Crystal & Space group & Functional & Result \\
\hline
Au4TiZr & P4/mmm & DFT-r2SCAN & average QTAIM charge of Zr 1.78 e; average QTAIM charge of Ti 1.55 e; average QTAIM charge of Au -0.83 e \\
InS & P-6m2 & r²SCAN+rVV10 & mean In Bader volume 22.8 Å³; mean S Bader volume 29.9 Å³ \\